{"formula": "dissociation of adsorbed SiF3I into adsorbed SiF2I and F on the Co/Si-terminated CoSi2(110) surface", "xc": "RPBE//rev-vdW-DF2", "remark": "the path may rise further; only an estimate, as no saddle converged", "energy of the transition state relative to the gas-phase reactant [eV]": 0.58}
{"formula": "titanium", "sg": "P6_3/mmc, hexagonal", "case": "P bound to a monovacancy, relative to the vacancy-free host, P adjacent to 12 Ti, PH3 as P source and H2 as by-product", "xc": "r2SCAN meta-GGA", "remark": "not checked against measurements", "solution energy (without zero-point energy) [eV]": -1.79, "solution energy (with zero-point energy) [eV]": -1.99}
{"formula": "zinc selenide", "sg": "F-43m, cubic", "case": "(111)[11-2] shear loading, all other σij = 0", "xc": "r2SCAN meta-GGA", "remark": "on a k-mesh that may miss the band edges", "calculated band gap (at 17.5% shear strain) [eV]": 1.52, "calculated band gap (at 21% shear strain) [eV]": 1.48, "calculated band gap (at 24.5% shear strain) [eV]": 1.44, "calculated band gap (at 28% shear strain) [eV]": 1.40, "calculated band gap (at 31.5% shear strain) [eV]": 1.36, "calculated band gap (at 35% shear strain) [eV]": 1.27}
{"formula": "aqueous Ge-O scission with OH⁻ as the etching species (Ge(OGeH3)2(OH)-OGeH3 cluster for GeO2)", "case": "associative pathway, 3 additional explicit waters, etchant concentration 1 mol/L", "xc": "r2SCAN-D4/SMD//B3LYP-D4", "remark": "this method missed its lab check; the change with temperature is unreliable", "log10 of the Eyring rate per bond in s⁻¹ (80 °C, 1 mol/L of etchant)": 7.0}
{"formula": "4H-silicon carbide", "case": "gallium substituting for silicon complexed with an interstitial fluorine atom, global-minimum configuration found for each charge state", "xc": "r2SCAN meta-GGA", "remark": "not checked against measurements", "lowest principal value of the elastic dipole (positive if it expands the crystal) (charge 0) [eV]": 11.4, "middle principal value of the elastic dipole (positive if it expands the crystal) (charge 0) [eV]": 14.1, "highest principal value of the elastic dipole (positive if it expands the crystal) (charge 0) [eV]": 35.1}
{"formula": "HfO2", "sg": "Pca21", "case": "F on O's site next to interstitial H, charge -1, spin 1/2, on the O site with 3 Hf at a mean 2.10 Å, about C1 symmetry, nucleus: O with 3 Hf at 2.07 to 2.15 Å, 2.07 Å from the atom with the most spin", "xc": "PBEsol on HSE06 geometries", "remark": "this charge is never the stable one; the electron may be partly the host's own", "isotropic ¹⁷O hyperfine coupling a [MHz]": -8.32, "axial ¹⁷O hyperfine coupling b (A∥ = a + 2b) [MHz]": -4.71, "quadrupole coupling eQVzz/h of ¹⁷O [MHz]": 1.54, "net spin on the atom (in its Voronoi cell) [electrons]": 0.063}
{"formula": "reaction 31 Ni(EtCp)2(g) + 12 SiHCl3(g) + 167 H2(g) → Ni31Si12(s) + 217 C2H4(g) + 36 HCl(g)", "xc": "ωB97M(2) with measured sublimation enthalpies and rev-vdW-DF2's formation energy of the solid", "remark": "the same calculation in ωB97M-V missed its lab check", "reaction enthalpy at 298 K [eV]": 82.94}
{"formula": "amorphous In-Ga-Zn oxide (In:Ga:Zn = 1:1:2)", "case": "O atom (bonded to 1 In, 1 Ga and 1 Zn; to 1 In, 1 Ga and 2 Zn without the defect; 3.17 Å from the defect) at an O vacancy holding two H (charge +2; as one H on metal and a hydroxyl; the missing O was bonded to 2 In and 2 Zn; nearest metals Zn at 1.9 Å, In at 2.2 Å, In at 2.5 Å, Zn at 2.6 Å and Ga at 3.3 Å)", "xc": "r2SCAN meta-GGA", "remark": "not checked against measurements; a learned potential made the glass; without the cell's charged background, about 0.2 eV higher per unit of positive charge; with the core hole its sign may differ", "initial-state O 1s binding-energy shift (relative to its element's mean in the defect-free film) [eV]": 0.30, "initial-state O 1s binding-energy shift (relative to the same atom without the defect) [eV]": -0.17}
{"formula": "threefold-coordinated N with a dangling bond (bonded to two Ga and one Al) near SiO2/Al0.25Ga0.75N interfaces on polar Al0.25Ga0.75N faces", "case": "0.8 Å into the Al0.25Ga0.75N from interface 2, the N face, (000-1), of Al0.25Ga0.75N against SiO2, total charge 0, reaction: N• + H2 → N-H + H", "xc": "r2SCAN+rVV10", "remark": "one path at one site in one model; the start is hardly a minimum; the top is that of the reactants' approach, before the bond breaks; the reactants have a lower arrangement; not checked against measurements", "forward barrier [eV]": 0.01}
{"formula": "[Mn(C6H4O2)(OH)(H2O)2]- in aqueous media", "case": "distorted trigonal bipyramidal, sextet, ligand bound by 2 phenolic O; ligand, in any protonation state: catecholate", "xc": "ωB97M-V/SMD//B3LYP-D4 with no outer waters", "HOMO energy [eV]": -6.825, "LUMO energy (may be a diffuse state) [eV]": 0.693, "continuum solvation energy [kJ/mol]": -364.5, "dipole moment (about the center of mass) [D]": 11.10}
{"formula": "In-Ga-Zn oxide (amorphous, 1:4:1 metal atomic ratio)", "case": "Ga atom (bonded to 4 O; 2.75 Å from the defect) at interstitial H (charge -1; as a hydroxyl; nearest metals Ga at 2.2 Å, Ga at 2.7 Å, Ga at 2.7 Å, Ga at 2.8 Å and In at 3.0 Å)", "xc": "r2SCAN meta-GGA", "remark": "not checked against measurements; a learned potential made the glass; metals trap two of the electrons, and in HSE06 such forms are almost never as stable as charge +1; includes a lasting rearrangement of the glass; without the cell's charged background, about 0.2 eV higher per unit of positive charge; with the core hole its sign may differ", "initial-state Ga 1s binding-energy shift (relative to its element's mean in the defect-free film) [eV]": 0.15, "initial-state Ga 1s binding-energy shift (relative to the same atom without the defect) [eV]": -0.18}
{"formula": "α-cristobalite SiO2(101) with a single-silanol density of 4.9 nm⁻²", "case": "band of the Hf-O stretch of OH bonded to Hf (the 3rd highest in wavenumber of 3 such; one mode per cell) at the reacting site after the step O-Hf(C5H5)(OH)2* + H2O → O-Hf(OH)3* + CpH (earlier: HfCp(NMe2)3 binds at O-H and loses NMe2 as HNMe2, then H2O replaces the grafted group's NMe2 with OH, releasing HNMe2 (twice)), cell area 1.6 nm²", "xc": "GGA-PBEsol", "remark": "not checked against measurements; the product may have lower forms; less sure, as it couples to atoms that were held", "infrared intensity (per cell, field normal to the surface) [km/mol]": 0.4}
{"formula": "reaction Co(tmeda)Cl2* + Si(CH3)3* → Co(tmeda)Cl* + SiCl(CH3)3* on Co(0001)", "case": "tmeda: tetramethylethylenediamine", "xc": "harmonic transition-state theory on RPBE//rev-vdW-DF2", "remark": "a bond is so stretched that an adsorbate may be little more than its pieces; the barrier may be far too high, as the path may not begin at the reactant's lowest pose; the path may not begin at the reactant's pose; only an estimate, as no saddle converged", "log10 of the forward rate constant in s⁻¹ (200 °C, per site at unit coverages)": -6.2, "log10 of the forward rate constant in s⁻¹ (300 °C, per site at unit coverages)": -2.7, "log10 of the forward rate constant in s⁻¹ (400 °C, per site at unit coverages)": -0.4}
{"formula": "pristine β-Si3N4(0001)", "case": "Si atom (in C5H16NSi2; bonded to N and 2 C, and to N of the surface) of reacted SiMe3(NHSiMe3) (split into C5H16NSi2 (on N and Si) and CH3 (on Si)), adsorbed at an areal density of 0.67/nm²", "xc": "r2SCAN ΔSCF on r2SCAN+rVV10 geometries", "remark": "its lab check passed, but had no case like this; the surface is metastable, as it has a lower form; other products may be lower", "core-level Si 2p3/2 binding energy (from the vacuum level of the adsorbate-free surface, calibrated to one measured line) [eV]": 107.07, "core-level Si 2p3/2 binding-energy shift (relative to the substrate's own line) [eV]": 0.26, "initial-state part of the Si 2p3/2 shift (relative to the substrate's own line) [eV]": 0.06, "final-state (screening) part of the Si 2p3/2 shift (relative to the substrate's own line) [eV]": 0.20}
{"formula": "wurtzite AlN", "sg": "P63mc", "case": "vanadium (V, which isn't a vacancy) on Al's site, in its lowest form at each charge", "xc": "HSE06 hybrid DFT", "remark": "not checked against measurements", "change in formation energy at a hydrostatic volume change of -1.5% (charge 0) [meV]": 72, "change in formation energy at a hydrostatic volume change of +1.5% (charge 0) [meV]": -70, "change in formation energy at -2% biaxial strain in the (001) plane (charge 0) [meV]": 191, "change in formation energy at +2% biaxial strain in the (001) plane (charge 0) [meV]": -207, "change in formation energy at -1% strain under uniaxial stress along [100] (charge 0) [meV]": 34, "change in formation energy at +1% strain under uniaxial stress along [100] (charge 0) [meV]": -37}
{"formula": "InAlP2 in the P-4m2 structure with 6.25% substitution of In by Sn (6.8×10²⁰ cm⁻³)", "case": "non-SOC calculation, ordered alloy host at its undoped r2SCAN lattice constants, periodic neutral impurity array", "xc": "LAK on r2SCAN geometries", "remark": "not checked against measurements; its carriers are neither clearly free nor bound", "magnetic moment per dopant [μB]": 0.92, "magnetic moment on Sn [μB]": 0.14, "magnetic moment on Sn's neighbors [μB]": 0.25}
{"formula": "bare, unpassivated (001) surface of the C54 polymorph of TiSi2", "case": "Br atom (bonded to 2 Ti of the surface) of adsorbed atomic Br, adsorbed at an areal density of 0.64/nm²", "xc": "r2SCAN ΔSCF on r2SCAN+rVV10 geometries", "remark": "not checked against measurements; the thin slab distorts; the surface is metastable, as it has a lower form; includes a rearrangement of the slab; a bond of the surface opens", "core-level Br 3d5/2 binding-energy shift (relative to Br bonded to H in gaseous HBr, after adding the adsorbate-free surface's work function) [eV]": -4.50, "initial-state part of the Br 3d5/2 shift (relative to Br bonded to H in gaseous HBr, after adding the adsorbate-free surface's work function) [eV]": -0.81, "final-state (screening) part of the Br 3d5/2 shift (relative to Br bonded to H in gaseous HBr, after adding the adsorbate-free surface's work function) [eV]": -3.69}
{"formula": "α-alumina", "case": "fluorine substituting for oxygen complexed with zinc substituting for aluminum, charge -1, spin 1/2, about C1 symmetry, nucleus: Al with 6 O at 1.85 to 1.98 Å, 4.71 Å from the atom with the most spin", "xc": "PBEsol on HSE06 geometries", "remark": "this charge is never the stable one; the isotropic part lacks core polarization", "isotropic ²⁷Al hyperfine coupling a [MHz]": 52.5, "axial ²⁷Al hyperfine coupling b (A∥ = a + 2b) [MHz]": 1.37}
{"formula": "rutile germanium dioxide", "case": "technetium substituting for germanium, charge +1, spin 1, about C2h symmetry, nucleus: O with 1 Tc at 1.91 Å and 2 Ge at 1.91 Å, 1.91 Å from the atom with the most spin, mean of 2 alike", "xc": "PBEsol on HSE06 geometries", "remark": "the ground state is unsure", "isotropic ¹⁷O hyperfine coupling a [MHz]": 2.75, "axial ¹⁷O hyperfine coupling b (A∥ = a + 2b) [MHz]": 2.11, "quadrupole coupling eQVzz/h of ¹⁷O [MHz]": 4.13, "net spin on the atom (in its Voronoi cell) [electrons]": 0.013}
{"formula": "B1 magnesium oxide", "case": "rhenium substituting for magnesium, total magnetization (μB): 1 for q = +4, 2 for q = +3", "xc": "HISS", "remark": "an unsure charge correction", "mass-weighted displacement ΔQ between the charge states (+4/+3) [amu^½ Å]": 1.06, "largest displacement of an atom between the charge states (+4/+3) [Å]": 0.09}
{"formula": "Ir(100) with adsorbed cyclo-C(CH3)CH(O)CHCCH", "xc": "RPBE//rev-vdW-DF2", "remark": "the same calculation in rev-vdW-DF2 missed its lab check", "formation energy (against CH4(g), H2O(g) and H2(g)) [eV]": 7.93}
{"formula": "Ga(OH)2(H2O)-NHGa(OH)2(H2O) cluster model of GaN at the second transition state of gallium–nitrogen bond scission by HF2⁻ in aqueous medium", "case": "3 further explicit waters, etchant at 1 mol/L, a path on which the metal first binds the new group; at this point: Ga-F forms and 2 H transfers", "xc": "B3LYP-D4/C-PCM", "magnitude of the imaginary frequency [cm-1]": 55, "Ga-F distance (forming bond) [Å]": 2.976}
{"formula": "Ta", "sg": "Im-3m", "case": "Pd on Ta's site at the 1/2⟨111⟩ 71° mixed dislocation, Burgers vector 1/2⟨111⟩, line along ⟨111⟩, glide plane (110), one defect per 8.5 Å of line", "xc": "GGA-PBEsol", "distance from Pd to its nearest atom (at the core) [Å]": 2.57, "Löwdin charge of Pd (at the core) [e]": 0.39, "distance of its best site from the core's centre [Å]": 1.4, "excess Voronoi volume of its best site in the clean core [%]": -4.4}
{"formula": "bare Si(111) reconstructed 2×2 with adatoms and rest atoms", "case": "Cl atom (bonded to Hf; Cl-Hf 2.30 Å) of intact adsorbed HfCl4, adsorbed at an areal density of 0.65/nm²", "xc": "r2SCAN ΔSCF on r2SCAN+rVV10 geometries", "remark": "not checked against measurements; the real surface's full reconstruction is left out; partly dissociated, with a bond stretched by over 18%; at best metastable, as a reacted form is lower", "core-level Cl 2p3/2 binding-energy shift (relative to Cl bonded to Hf in gaseous HfCl4) [eV]": -2.00, "initial-state part of the Cl 2p3/2 shift (relative to Cl bonded to Hf in gaseous HfCl4) [eV]": -0.37, "final-state (screening) part of the Cl 2p3/2 shift (relative to Cl bonded to Hf in gaseous HfCl4) [eV]": -1.63}
{"formula": "ordered Hf0.5Zr0.5O2", "sg": "Pc, monoclinic", "case": "gallium substituting for hafnium complexed with an oxygen vacancy defect, polar orthorhombic phase, Hf and Zr in alternate (001) planes, charge -2, spin 1/2, on the O site with 2 Hf and 1 Zr at a mean 2.11 Å, about C1 symmetry, nucleus: O with 1 Hf at 2.02 Å, 1 Ga at 2.04 Å and 1 Zr at 2.15 Å, 4.19 Å from the atom with the most spin", "xc": "HSE06 hybrid DFT", "principal ¹⁷O hyperfine value (smallest in size) [MHz]": -14.9, "principal ¹⁷O hyperfine value (middle in size) [MHz]": -15.4, "principal ¹⁷O hyperfine value (largest in size) [MHz]": -20.8, "core-polarization part of the isotropic ¹⁷O hyperfine coupling [MHz]": 0.85}
{"formula": "dissociation of adsorbed MoO2I2 into adsorbed MoO2I and I on B-precovered Mo(321) (16.2 B atoms per nm²)", "case": "surface cell area 1.11 nm²", "xc": "r2SCAN+rVV10//rev-vdW-DF2", "remark": "the same calculation in rev-vdW-DF2 missed its lab check on clean surfaces' barriers; it may split as it lands; the search may have missed a lower arrangement of the layer; no saddle was found on the path", "energy of the proposed path's top above the adsorbed reactant [eV]": 0.22}
{"formula": "nickel monoaluminide", "sg": "Pm-3m, cubic", "case": "randomly distributed substitutional Cl on Ni sites, Ni-site fraction 12%, overall site fraction 6.1/100", "xc": "r2SCAN on PBEsol geometries", "remark": "many defects may have changed form on relaxing", "density of states at the Fermi level [states/(eV atom)]": 0.32}
{"formula": "gaseous AlHEt", "case": "name: ethylhydridoaluminium", "xc": "binary-encounter-Bethe (BEB) theory on G0W0 levels//ωB97X-D3(BJ)", "remark": "not checked against measurements", "total electron-impact ionization cross section at 50 eV [Å²]": 10.2, "total electron-impact ionization cross section at 70 eV [Å²]": 10.3, "total electron-impact ionization cross section at 100 eV [Å²]": 9.66, "total electron-impact ionization cross section at 200 eV [Å²]": 7.24, "total electron-impact ionization cross section at 500 eV [Å²]": 4.06, "total electron-impact ionization cross section at 1000 eV [Å²]": 2.42}
{"formula": "gas-phase oxygen transfer Rh(MeCp) + N2O → RhO(MeCp) + N2", "xc": "PBE0-D3(BJ)//ωB97X-D3(BJ)", "remark": "the same calculation in ωB97M-V missed its lab check on transition metals' reaction enthalpies", "reaction enthalpy at 298 K [kJ/mol]": -237.1}
{"formula": "gallium nitride", "sg": "P6_3mc, hexagonal", "case": "Li substituting for Ga at a mixed (a+c) threading dislocation, 1/3⟨11-23⟩(1-100) slip system, dislocation line along [0001], lowest-energy core configuration found, 1 defect per 10.4 Å of dislocation length", "xc": "HSE06 on r2SCAN geometries", "remark": "not checked against measurements", "most stable charge state (at the core, Fermi level at mid-gap) [e]": 0.00, "most stable charge state (in the bulk, Fermi level at mid-gap) [e]": -2, "transition level above the bulk valence band (0/-2, at the core) [eV]": 2.12, "transition level above the bulk valence band (+1/0, in the bulk) [eV]": 0.03, "transition level above the bulk valence band (0/-1, in the bulk) [eV]": 0.41, "transition level above the bulk valence band (-1/-2, in the bulk) [eV]": 1.19}
{"formula": "amorphous InGaO_x (In/Ga = 1/2)", "case": "O atom (bonded to 1 In and 2 Ga at 1.81 to 2.19 Å), no defects, quench #8", "xc": "r2SCAN with semicore states", "remark": "such values missed their lab check; a learned potential made the glass", "quadrupole coupling C_Q of ¹⁷O [MHz]": 5.68}
{"formula": "RuTi", "sg": "Pm-3m, cubic", "case": "Zn dissolved, element-rich limits at μi = μi(pure element) or where a vacancy formation energy reaches zero, other compounds neglected", "xc": "PBEsol on r2SCAN geometries", "remark": "the same calculation in r2SCAN missed its lab check; may not be converged with the cell's size; this route is in doubt", "equilibrium activation energy of diffusion by Ti vacancies, from its most stable site (Ru-rich) [eV]": 5.21, "equilibrium activation energy of diffusion by Ti vacancies, from its most stable site (Ti-rich) [eV]": 7.76}